formula; system; method; remark; length of the shortest copper–copper bond [Å]; maximum Cu–Cu bond length [Å]; interatomic distance of the Cu-C bond (substrate to adsorbate) [Å]
adsorbate-free Cu (100) facet; "surface Cu atom (bonded to 8 Cu, and to C of the adsorbate; 0.1 Å above the adsorbate-free surface's top heavy atom; one of 3 alike) beside the adsorbed product of the step CoCp(CO)2 → Co(C5H5)(CO)* + CO*, θ = 0.99 nm⁻²"; r2SCAN+rVV10; the product may have lower forms; 2.49; 2.55; 2.06